Computed values

* K$_2$TaNbO$_6$ (space group Amm2): the study of doping limits (r2SCAN, against HSE06's band edges) E$_{CBM}$ − E$_{pin}$ for n-type doping -0.97 eV
* Zn$_2$InAl$_3$Se$_8$ (space group P$\bar{4}$): the study of doping limits (r2SCAN+rVV10, against HSE06's band edges) E$_{CBM}$ − E$_{pin}$ for n-type doping 0.63 eV, p-type Fermi-level pinning energy above the valence-band maximum 0.91 eV, doping limit (lesser of n-type and p-type) 0.63 eV
* CaY3ZnInSe8 (space group R3m): the study of doping limits (r2SCAN+rVV10, against HSE06's band edges) E$_{CBM}$ − E$_{pin}$ for n-type doping -0.91 eV, p-type Fermi-level pinning energy above the valence-band maximum 1.22 eV, doping limit (lesser of n-type and p-type) -0.91 eV
* NaLi$_5$Ga$_7$AlSb$_2$Te$_{12}$ (space group P1): the study of doping limits (r2SCAN, against HSE06's band edges) E$_{CBM}$ − E$_{pin}$ for n-type doping 0.99 eV
* ZrSn$_2$O$_6$ (space group P$\bar{3}$1m): the study of doping limits (r2SCAN, against HSE06's band edges) E$_{CBM}$ − E$_{pin}$ for n-type doping 0.66 eV, p-type Fermi-level pinning energy above the valence-band maximum 1.89 eV
* I-Cu$_2$MoS$_4$: the study of doping limits (r2SCAN+rVV10, against HSE06's band edges) E$_{CBM}$ − E$_{pin}$ for n-type doping -0.25 eV, p-type Fermi-level pinning energy above the valence-band maximum 0.32 eV, higher of the two doping limits, each measured into the gap from its band edge 0.32 eV
* tetragonal zircon BiVO4 (space group I41/amd): the study of doping limits (r2SCAN, against HSE06's band edges) E$_{CBM}$ − E$_{pin}$ for n-type doping 0.29 eV
* Cd$_7$ZnTe$_8$ (space group F$\bar{4}$3m): the study of doping limits (r2SCAN+rVV10, against HSE06's band edges) E$_{CBM}$ − E$_{pin}$ for n-type doping -0.16 eV, p-type Fermi-level pinning energy above the valence-band maximum -0.25 eV
* SrSmInSeS$_3$ (space group Pnma): the study of doping limits (r2SCAN+rVV10, against HSE06's band edges) E$_{CBM}$ − E$_{pin}$ for n-type doping 0.79 eV, p-type Fermi-level pinning energy above the valence-band maximum 1.07 eV, doping limit (lesser of n-type and p-type) 0.79 eV
* Mg10Sb2Te7 (space group I-4m2): the study of doping limits (r2SCAN+rVV10, against HSE06's band edges) E$_{CBM}$ − E$_{pin}$ for n-type doping 0.34 eV, p-type Fermi-level pinning energy above the valence-band maximum 0.32 eV, doping limit (lesser of n-type and p-type) 0.32 eV
* BiInS3 (space group Pnma): the study of doping limits (r2SCAN+rVV10, against HSE06's band edges) E$_{CBM}$ − E$_{pin}$ for n-type doping 0.71 eV
* Ga4SnSe7 (space group Pc): the study of doping limits (r2SCAN+rVV10, against HSE06's band edges) E$_{CBM}$ − E$_{pin}$ for n-type doping 0.57 eV, p-type Fermi-level pinning energy above the valence-band maximum 0.49 eV, higher of the two doping limits, each measured into the gap from its band edge 0.57 eV
* Al$_5$Si$_{18}$C$_{20}$PN$_4$ (space group Pm): the study of doping limits (r2SCAN, against HSE06's band edges) E$_{CBM}$ − E$_{pin}$ for n-type doping 0.09 eV, p-type Fermi-level pinning energy above the valence-band maximum 1.74 eV, doping limit (lesser of n-type and p-type) 0.09 eV
* NaLi$_2$Mg$_6$Ga$_3$Te$_{12}$ (space group Pmn2$_1$): the study of doping limits (r2SCAN+rVV10, against HSE06's band edges) E$_{CBM}$ − E$_{pin}$ for n-type doping 1.03 eV
* Ba2HoInSe5 (space group Cmc21): the study of doping limits (r2SCAN+rVV10, against HSE06's band edges) E$_{CBM}$ − E$_{pin}$ for n-type doping -0.18 eV, p-type Fermi-level pinning energy above the valence-band maximum -0.14 eV
* Cs4TaV2PN8 (space group I-42d): the study of doping limits (r2SCAN+rVV10, against HSE06's band edges) E$_{CBM}$ − E$_{pin}$ for n-type doping -0.53 eV